cubic Y2O3, Al dopant on an Y site next to an O vacancy defect (Al_Y–Vac_O), charge state -2, at the Y site coordinated by 6 O at 2.25–2.33 Å by r2SCAN (remark: the vacancy's electrons may be shared out unevenly) → Bader effective charge of an individual Y atom at a distance of 3.1 Å from the defect center 1.96 e, Bader effective charge of an individual O atom at a distance of 3.5 Å from the defect center -1.43 e, Bader effective charge of an individual O atom at a distance of 3.6 Å from the defect center -1.47 e, Bader effective charge of an individual Y atom at a distance of 3.6 Å from the defect center 2.10 e, Bader effective charge of an individual Y atom at a distance of 3.7 Å from the defect center 2.12 e, mean Bader charge per atom for 2 O atoms lying 3.7 Å from the defect center -1.48 e